- B$_2$NP (P$\bar{3}$m1, trigonal), 3 GPa: r2SCAN+rVV10 mean atomic volume 10.2 Å^3/atom
- Ca$_2$Sb (I4/mmm, tetragonal): PW91 theoretical bandgap energy 0.00 eV